1. Y2GeAs(1 3 1) surface (space group Cmcm): r²SCAN+rVV10 surface energy 1.23 J m-2
2. body-centered cubic vanadium metal(4 1 1) surface: r2SCAN surface energy 2.84 J m-2; vs experiment: V (bcc, Im-3m): mean surface energy = 2.5 J/m²
3. β-Ta (space group P42/mnm), (211) surface: PBEsol surface energy 2.92 J m-2; vs experiment: Ta (Im-3m): mean surface energy = 2.5 J/m² (solid-vapor, at the melting point)
4. trinickel boride (Ni3B) (space group Pnma), (1 2 1) surface, NM calculation: LDA surface energy 2.95 J m-2
5. Cu2RhHf(1 1 1) surface (space group F-43m): r²SCAN+rVV10 (remark: perhaps lowered by a distortion) surface energy 2.10 J m-2
6. GaCd2LiS4(1 0 1) surface (space group I-42m): r²SCAN+rVV10 surface energy 0.68 J m-2
7. SrPrCuSe3 (space group Pnma), (001) surface: r²SCAN+rVV10 surface energy 0.70 J m-2
8. perovskite neodymium gallium oxide(0 0 1) surface: r2SCAN surface energy 1.51 J m-2
9. Zn7MgO8(11-20) surface (space group P3m1): r2SCAN surface energy 1.21 J m-2
10. Ba3CeRu2O9 (space group P63/mmc), (10-11) surface: r2SCAN surface energy 1.09 J m-2
11. PtSc2(0 1 0) surface (space group Pnma): r2SCAN surface energy 1.47 J m-2
12. Fe3MnZr2(11-23) surface (space group R-3m): r2SCAN surface energy 2.29 J m-2
13. Sn3NiSr(1 1 2) surface (space group I4mm), NM calculation: r2SCAN surface energy 0.66 J m-2
14. Cu2GeTe2S(1 0 1) surface (space group Imm2): r²SCAN+rVV10 surface energy 0.43 J m-2
15. Li3Nd3Te2O12 (space group Ia-3d), (211) surface: r2SCAN surface energy 1.44 J m-2
16. dirubidium carbonate (Rb2CO3) (space group P2_1/c), (1 1 1) surface: r²SCAN+rVV10 surface energy 0.42 J m-2